Calculated properties

At the r²SCAN+SOC level, a Ge substitutional on Sb in Ga2YSb (space group P4/mmm, #123) (1 out of 8) (remark: doubtful: it includes the strain energy of another functional's geometry) shows a substitution energy of 0.19 eV.

According to r²SCAN+D3(BJ), an atomically thin sheet of In2Sb2Se3Te3 (space group C2/m, #12) (number of layers: 1) (remark: doubtful) has a work function of 5.46 eV.